Calculated properties

WMoSe3S (P-6m2) by r²SCAN+rVV10 and r²SCAN -> average ħω_LO 36 meV
NiLaSrO₄ (Cmcm, no. 63), 300 K by r²SCAN+U -> a-axis phonon thermal conductivity κph 4.3 W/m-K, phonon thermal conductivity along b 2.9 W/m-K, κ_lat (c axis) 4.5 W/m-K